Calculated properties

r2SCAN predicts that ZnTi3N2 (space group P63/mmc) has a ρλ product along the least favorable axis of 23.4 ×10⁻¹⁶ Ω m².
r2SCAN gives Nb4MoRh (space group P2/m) a ρλ product along the least favorable axis of 14.3 ×10⁻¹⁶ Ω m².